DFT results

formula & symmetry & case & method & remark & result \\
\hline
adsorbate-free Mo (110) facet & - & C atom (bonded to 3 F, and to Mo of the surface) of intact adsorbed CF3, coverage 0.89 per nm² & r2SCAN+rVV10 & - & minimum C–F bond length 1.33 Å; longest C–F bond length 1.44 Å; adsorbate–substrate bond distance d(C–Mo) 2.22 Å; height relative to the topmost heavy atom of the surface before adsorption 2.1 Å \\
Sb2Te3 & - & recoiling Te atom, tetradymite structure, bonded to 3 Sb, 140-atom cell at 0 K, at r2SCAN+rVV10's lattice, kicked along [0.93 -1 0.07 -0.01], 36° from pointing at a bonded neighbour, on a line that passes 1.8 Å from the Sb atom 2.4 Å ahead, one trajectory after a recoil of 8.29 eV & RPBE on r2SCAN geometries & not checked against measurements & maximum potential energy along the trajectory relative to the perfect crystal 6.21 eV \\
tin-doped P6₃mc InN with 1.39% substitution on the indium sublattice (4.5×10²⁰ dopant atoms/cm³) & - & periodic array of neutral dopants, at the undoped r2SCAN lattice & DFT (r2SCAN) & not checked against measurements & average linear lattice strain if the cell were allowed to relax 0.030 %; eigenstrain along the c axis 0.072 %; lattice strain ε$_{⊥c}$ for an unconstrained cell 0.009 %; (Δa/a)/N$_{dopant}$ 0.67 Å3 \\
the gas-phase abstraction Pt(CH3)2(CO)2 + Cl → Pt(CH2)(CH3)(CO)2 + HCl & - & - & transition-state theory with Eckart tunneling on r2SCAN-D4//ωB97X-D3(BJ) & not checked against measurements; overstated, as the saddle lies below the reactants & log10 k$_{HPL}$ at 100 °C (k in cm³/molecule/s) -9.4; log10 k$_{HPL}$ at 200 °C (k in cm³/molecule/s) -9.4; log10 k$_{HPL}$ at 300 °C (k in cm³/molecule/s) -9.3; log10 k$_{HPL}$ at 400 °C (k in cm³/molecule/s) -9.3 \\
zinc-blende CdTe & - & Hg dopant on a Cd site, charge 0, atom: Cd with 4 Te at 2.84 Å, 4.6 Å from the defect & HSE06 ΔSCF on r2SCAN geometries & such values missed their lab check, which had only other elements & ΔE$_B$(Cd 3d) relative to the perfect crystal -0.01 eV \\
α-quartz GeO$_2$ & - & complex of a S dopant on an O site and an O monovacancy, in the lowest form on its migration path & DFT (r2SCAN) & a rival form or path lies close; depends on the cell's size; not checked against measurements & minimum principal component of the elastic dipole tensor, charge state +2, Fermi level at the valence band maximum (positive for expansion) -8.8 eV; middle eigenvalue of the elastic dipole tensor, charge state +2, E$_F$ at the valence band maximum (positive for lattice expansion) 2.5 eV; highest elastic dipole principal value for the defect with charge +2, Fermi level at the top of the valence band (expansion positive) 8.5 eV \\
unpassivated GaN(10-10) surface & - & reaction WF6 → WF5* + F* (dissociative adsorption), 0.99 nm² cell & r2SCAN+rVV10 & this method missed its lab check on barriers; a higher saddle may lie on the way; the saddle covers only a later part of the step & activation energy from the adsorbed state 0.16 eV; relative energy of the transition state (zero = separated reactants) -2.43 eV \\
the reaction Hf(NH3)F2* → Hf(NH2)F2* + H* on Hf/N-terminated HfN(100) & - & - & optB88-vdW//rev-vdW-DF2 & this method puts whole depositions too far uphill & Δ$_r$E for separately adsorbed species -1.11 eV \\
La_Al in a-Al$_2$O$_3$ between ruthenium electrodes with (0001) surfaces & - & 4.1 Å from the electrode's outer plane at interface 1, in the amorphous Al2O3, at a site bonded to 5 O, 10.5×10¹³ per cm² & DFT (r2SCAN) & one site in one model; the defect moves or rebonds away from this site; not checked against measurements & formation energy at the electrode's Fermi level (against double hcp La and fcc Al) -1.24 eV \\
Cu & Fm-3m & Mg-Mg pair (Mg on Cu's site), 108-site supercell, 2.71 Å apart, on lattice sites 2.53 Å apart, sharing 4 host neighbours & RPBE on rescaled r2SCAN geometries & the same calculation in r2SCAN missed its lab check on indium's pairs in Cu and Ag & binding energy (positive for attraction) -0.150 eV \\
single Au adatom on graphene under 3% of biaxial tension & - & - & rev-vdW-DF2 & the same calculation in r2SCAN+rVV10 missed its lab check on metal adatoms & E$_b$ of the adatom relative to the free atom (negative = bound) -0.436 eV \\
zirconium-doped 2H-MoTe$_2$ (P63/mmc) at a doping level of 5.4×10²⁰ atoms/cm³ (4.17% Mo-site substitution) & - & bulk layered crystal, periodic array of neutral dopants, at the undoped r2SCAN+rVV10 lattice, site symmetry mm2, no spin-orbit coupling & TASK on r2SCAN+rVV10 geometries & not checked against measurements; another form is close in energy, and other methods may prefer it; one dopant per cell can't show mixed charge states & free carriers per dopant in the host bands 0.00 \\
the aqueous cleavage of the Si-Si bond of Si(SiH3)(OH)2-SiH3 (a cluster model of silicon) by HF & - & 1 further explicit water, etchant at 1 mol/L, associative path & PBE0-D3(BJ)/SMD//B3LYP-D4 & this method missed its lab check; the change with temperature is unreliable & log10 of the pseudo-first-order Eyring rate constant per bond in s⁻¹ at 80 °C and 1 mol/L etchant -2.2 \\
amorphous indium gallium oxide with an atomic In:Ga ratio of 1:5 & - & O atom (of a hydroxyl; neighbours Ga at 1.91 Å (which has 4 O), Ga at 1.95 Å (5 O); H at 0.992 Å; 0.99 Å from the defect) at interstitial H (charge +1; as a hydroxyl; nearest metals Ga at 2.3 Å, Ga at 2.5 Å, Ga at 2.6 Å, Ga at 2.7 Å and Ga at 2.9 Å), 1 eV broadening, energy scale calibrated to ZnO's measured peak & LAK with a full core hole on r2SCAN geometries & not checked against measurements; a learned potential made the glass & σ$_{peak}$ (O K-edge absorption, 1st of 3 peaks) 1.29 Mb; O K-edge XAS peak cross-section (peak 2 of 3) 1.02 Mb; O K-edge absorption cross section at the 3rd of 3 peaks 0.91 Mb \\
CO adsorbed on H-terminated 4H-SiC(000-1), with one H on each top C atom & - & coverage 1.02 per nm², intact & ωB97M-V//r2SCAN+rVV10 & not checked against measurements & adsorption energy (negative if bound) -0.11 eV \\
HfO2 & Pca21 & Ti on Hf's site, charge +2, spin 1, about C1 symmetry & hybrid DFT (HSE06) & a lower, rearranged state exists; the electron may be partly the host's own & total hafnium spin population -0.04 electrons; total oxygen spin population 2.10 electrons; total titanium spin population -0.06 electrons \\